Simulation summary

compound & space group & case & method & remark & result \\
\hline
ruthenium iron phosphide RuFeP$_2$ & Pmc2$_1$ & Co dopant on a Fe site (Co$_{\mathrm{Fe}}$), 1 in 8 & DFT (r2SCAN) & doubtful & N(E) within ~0.4 eV of E$_F$ 0.363 states/eV per atom; spin polarization ratio near the Fermi energy -6.29 %; total spin moment m$_s$ of the cell 0.103 Bohr magnetons; largest on-site spin moment 0.666 Bohr magnetons \\
Sn$_5$Ge$_3$Si$_6$ & P1 & - & hybrid DFT (HSE06) & - & calculated maximum gap around the Fermi energy 0.600 eV; calculated energy of the lowest unoccupied state relative to the highest occupied state 0.600 eV \\
Li-Au-Sn compound Li$_2$AuSn$_2$ & Fddd & Pt dopant on an Au site (Pt$_{\mathrm{Au}}$), 1 in 6 & r²SCAN+SOC & - & N(E) within ~0.4 eV of E$_F$ 0.269 states/eV per atom \\
strontium lanthanum germanide SrLaGe$_4$ & I-4m2 & (1 0 0)-oriented surface, 11.2 Å film & DFT-PBEsol & - & work function 3.3 eV \\
Ag-Zn-Ga compound AgZnGa & P3m1 & - & DFT-PBEsol & doubtful & N(E) within ~0.4 eV of E$_F$ 0.333 states/eV per atom \\
zirconium indium nitride Zr$_3$InN$_2$ & P6$_3$/mmc & B dopant on a N site (B$_{\mathrm{N}}$), 1 in 12 & DFT-PBEsol & - & N(E) within ~0.4 eV of E$_F$ 0.446 states/eV per atom \\
Rh-Pd compound RhPd$_4$ & R-3m & - & DFT (r2SCAN) & - & N(E) within ~0.2 eV of E$_F$ 1.863 states/eV per atom \\
rubidium thallium oxide RbTlO & C2/m & (1 1 0)-oriented surface, 10.6 Å film & DFT-PBEsol & - & calculated band gap 1.4 eV \\
Nb-Ru-Al compound Nb$_2$RuAl$_3$ & P6$_3$/mmc & - & r²SCAN+SOC & doubtful: it includes the strain energy of another functional's geometry & E$_{form}$ -0.5 eV per atom \\
Fe-Pt-Ni compound Fe$_3$Pt$_5$Ni$_2$ & P2/m & - & BEEF-vdW & - & E$_{form}$ -0.2 eV per atom \\
VTi$_3$C$_3$N & R3m & neutral C antisite on the N site (C$_{\mathrm{N}}$), 32-atom cell, from the pure elements & hybrid DFT (HSE06) & doubtful: it includes the strain energy of another functional's geometry & formation energy E$_f$ 1.6 eV \\
copper zinc arsenide CuZnAs & F-43m & Ga dopant on a Zn site (Ga$_{\mathrm{Zn}}$), 1 in 8 & r²SCAN+SOC & - & substitution energy 0.2 eV \\
barium titanium ruthenium oxide Ba$_2$TiRuO$_6$ & P4/mmm & - & DFT (r2SCAN) & - & lattice constant a 3.979 Å; c 8.038 Å \\
strontium rhodium antimonide Sr$_6$RhSb$_2$ & - & (10-10)-oriented slab, about 8 Å thick (on the ordered crystal's own axes), with Ba for the outermost Sr & hybrid DFT (HSE06) & - & work function 2.2 eV \\
SnFBr & P2$_1$/m & 2D form, 3 layers & r²SCAN+rVV10 & - & E$_{vac}$ − E$_{CBM}$ 2.2 eV \\
Y-Ir-Ag compound Y$_4$IrAg$_3$ & P4/mmm & (1 1 0)-oriented surface, 12.4 Å film & hybrid DFT (HSE06) & - & calculated band gap 0.0 eV \\